Simulation summary

[DFT (LDA)] Bi2O2Te (space group I4/mmm): DOS near E_F (about ±0.4 eV) = 0.073 states/eV per atom
[BEEF-vdW] Au₄CoFe (space group No. 6): DOS near E_F (about ±0.4 eV) = 0.717 states/eV per atom, spin polarisation of the electronic states near the Fermi level = -59.47 %, highest spin moment of any atom = 2.967 μ_B